We ran r2SCAN+U on Lu7ScW8O32 (C2) and found that its V/N is 11.7 A^3/atom.
We ran r2SCANh on Ga7AlO12 (P-1) and found that its formation enthalpy is -2.27 eV per atom.
We ran the study of adsorption in HSE06+D4 (starting from r2SCAN's structures) on the (102) surface of Ti3Ni4Sb4 (I-42m) and found that its adsorption energy ΔE_Cl calculated with HSE06+D4 is -2.79 eV.
When a neutral Al vacancy in GaAl2Sb3 (Cc) (Al-rich) is calculated with r2SCAN+rVV10, the energy of formation is 2.83 eV.
When the (100) facet of Au2TlBi4 (P4_2/mnm) is calculated with r2SCAN meta-GGA, the *OH adsorption energy ΔE from r2SCAN is 0.33 eV, the *OOH adsorption energy ΔE from r2SCAN is 3.70 eV and the r2SCAN adsorption energy difference (OH minus OOH) is -3.371 eV.
When Pm3Au5 (P-62m) is calculated with r2SCAN meta-GGA (remark: 4f moments left out), the magnetic moment per atom is 0.00 Bohr magnetons per atom.
When InTaSe2 (P-6m2) is calculated with DFT (PBEsol), the surface energy of the most stable facet and termination is 0.21 J/m2 and the WF of the most easily formed facet in its most stable termination is 5.35 eV.
When SrTi2As2O (P4/mmm) is calculated with r2SCAN meta-GGA, the bulk modulus B_0 is 77 GPa.
When the (11-20) facet of V5Si3B (P6_3/mcm) is calculated with r2SCAN meta-GGA, the surface energy is 2.63 J/m2.
We ran r2SCAN+DMFT at 600 K with a fixed double counting, paramagnetic on MnNi7 (Fm-3m) (double counting: fixed, kelvin: 600) and found that its PM-state E_gap (DMFT) is 0.0 eV, its largest long-time local moment (z component, paramagnetic DMFT) is 3.48 μB and its largest instantaneous local magnetic moment along one axis from DMFT is 3.65 μB.
When CaBi2O6 (P-31m) (temperature: 300, carriers: electrons, doping: 19) is calculated with r2SCAN meta-GGA, the second-best-axis μ_n at 300 K computed with AMSET is 83 cm² V⁻¹ s⁻¹, the Fröhlich scattering fraction for electrons in the impurity-free crystal at 300 K is 97 %, the polar optical phonon scattering rate of electrons in the pure crystal at 300 K is 55.7 per ps, the μ_e (n = 10¹⁹ cm⁻³, 300 K, AMSET) is 76 cm² V⁻¹ s⁻¹, the σ (AMSET, n_e = 10¹⁹ cm⁻³, T = 300 K) is 122 S/cm and the maximum n-type power factor along the best axis at 300 K (AMSET) is 4.0 μW/(cm K²).
When BiNiO4 (I4_1md) is calculated with r2SCAN meta-GGA, the formation enthalpy is -0.90 eV per atom.